At the DFT (r2SCAN) level, IrTiO4 (Cmmm, no. 65) shows a mean density of states in a window of roughly ±0.4 eV centred on E_F of 0.360 states/eV per atom and a ΔE relative to the I41md configuration of -5.487 meV/atom.

According to PBEsol+DMFT, Sn2Os3Nb2 (R3m, no. 160) has a largest paramagnetic-state d-shell local moment at long times of 0.061 Bohr magnetons and a largest instantaneous d-shell magnetic moment of 1.675 Bohr magnetons.

According to SG4, In12NiCo3 (Amm2, no. 38) (at 1.5 gigapascals) has a mean density of states in a window of roughly ±0.4 eV centred on E_F of 0.448 states/eV per atom.

At the AM05 level, GaW2Ta (Ama2, no. 40) (remark: doubtful: it includes the strain energy of another functional's geometry) shows an E_f of -0.06 eV/atom.

According to DFT (r2SCAN), Sn4PbS5 (I4, no. 79) has a computed band-gap energy of 0.45 eV.

According to DFT (r2SCAN), CsBiSe2 (R-3m, no. 166) has an isotropic shear modulus μ (Hill approximation) of 19.35 GPa, a polycrystalline Young's modulus (Hill) of 48.90 GPa, an elastic tensor component C11 of 60.73 GPa, an elastic tensor component C12 of 16.42 GPa and an elastic tensor component C13 of 23.46 GPa.

At the MS1 level, TaFeAs (P-62m) (remark: doubtful: it relaxed to a cell whose proportions differ from the given one's by over 8%) shows a mean density of states in a window of roughly ±0.2 eV centred on E_F of 0.575 states/eV per atom, a spin polarisation of the electronic states near the Fermi level of 28.82 % and a largest local magnetic moment (spin contribution) of 1.710 Bohr magnetons.

At the GW (G0W0 from HSE06) level, ordered Si0.5Sn0.5 (I-4, no. 82) (ε_biax = +1.6% in the (001) plane, all other strains zero) shows a computed band-gap energy of 0.99 eV.

According to DFT (r2SCAN), C12H16Cl2AuN4O2 (P-1, no. 2) (+0.8% (001) biaxial strain) (remark: doubtful: the average over energy may be far from the value at the Fermi level itself, and can even change the other way) has a mean density of states in a window of roughly ±0.4 eV centred on E_F of 0.074 states/eV per atom.

According to OFR2, Al5Pt3Ti (Imm2, no. 44) (uniaxial [100] strain of +3%, laterally clamped) has a mean density of states in a window of roughly ±0.2 eV centred on E_F of 0.579 states/eV per atom.

At the SevenNet-0 (machine-learned potential) level, Al2BiLaO6 (P4/mmm, no. 123) shows an E_f of -2.69 eV/atom.

At the PET-OMat-S (machine-learned potential) level, In2AgSb (P4/mmm) (remark: doubtful: it relaxed to a cell whose proportions differ from the given one's by over 8%; without LO-TO splitting) shows a highest optical phonon frequency at Γ of 99 1/cm.

According to hybrid DFT (HSE06), Bi3SbO2S4 (Cm, no. 8) (at 6 gigapascals) has a computed band-gap energy of 1.57 eV.

According to PET-OMat-S (machine-learned potential), PtAgKF6 (P312, no. 149) (-1% (0001) biaxial strain) has a ΔE vs. the undeformed cell of 0.621 meV/atom and a mean in-plane stress (negative in compression) of -0.528 GPa.

At the MACE-MPA-0 (machine-learned potential) level, Pt6Sr2Si (C2/m, no. 12) (-1.5% [100] uniaxial strain) shows a ΔE vs. the undeformed cell of 1.785 meV/atom and a uniaxial stress (tension positive) of -2.005 GPa.

At the DFT (LDA) level, WTaN2 (P-6m2, no. 187) (ε_biax = -3.6% in the (0001) plane, all other strains zero) shows a mean density of states in a window of roughly ±0.2 eV centred on E_F of 0.345 states/eV per atom, a Fermi velocity averaged over the Fermi surface of 6.534 10⁵ m/s, a ΔE vs. the undeformed cell of 86.25 meV/atom and a mean in-plane stress (negative in compression) of -40.06 GPa.

According to PBEsol+DMFT, CuNi2Pt4Co (P4mm, no. 99) has a largest paramagnetic-state d-shell local moment at long times of 1.272 Bohr magnetons, a largest instantaneous d-shell magnetic moment of 1.772 Bohr magnetons and a QP mass enhancement of 1.973.

According to DFT (r2SCAN), W5Ta2 (C2/m, no. 12) has a mean density of states in a window of roughly ±0.2 eV centred on E_F of 0.389 states/eV per atom.

At the PET-MAD-S 1.6 (machine-learned potential) level, GaNi6Ti (P4/mmm, no. 123) (+5.4% [100]/[001] shear strain) shows a ΔE vs. the undeformed cell of 12.82 meV/atom and a stress in shear of 6.857 GPa.

At the vdW-DF2 level, Pd3Co (P63/mmc, no. 194) shows a mean density of states in a window of roughly ±0.2 eV centred on E_F of 1.304 states/eV per atom, a spin polarisation of the electronic states near the Fermi level of -77.00 % and a largest local magnetic moment (spin contribution) of 2.116 Bohr magnetons. Measurements on Pd3Co (phase not stated) find an ordered moment of 2 μB (for Co, neutron diffraction).

According to DFT-PBEsol, CoPt4Mo3 (Cmm2, no. 35) (same cell size and shape as Mo3Ru4Co) has a Debye temperature Θ_D from the average sound velocity of 393.1 K.

According to SevenNet-0 (machine-learned potential), Co4MoSc3 (P4/mmm, no. 123) (remark: without LO-TO splitting) has a highest optical phonon frequency at Γ of 242 1/cm.

According to AM05, InK4BrCl4 (Cm, no. 8) (-2.4% (001) biaxial strain) (remark: doubtful) has an electron effective mass m* of 0.59 mₑ.

At the optB86b-vdW level, Al4CuCo3 (P3m1, no. 156) shows a net magnetic moment μ of 0.41 μB per atom.